Computed values

HMnOI in Pmc21, -1% biaxial strain in the (010) plane by DFT-PBEsol => harmonic average of the effective mass of holes over crystal directions 0.513 m_0, maximum local spin moment 4.363 μ_B, E(ε) − E(0) 0.900 meV per atom, mean biaxial stress (tension positive) -0.808 GPa
Pb2BiNbO6 in C2/m by mBJ => harmonic average of the effective mass of holes over crystal directions 0.514 m_0
C5H8Te3 in C2/c by rVV10 => harmonic average of the effective mass of holes over crystal directions 1.022 m_0
lead metatantalate in P-31m by rMS-RPBEl => harmonic average of the effective mass of holes over crystal directions 0.638 m_0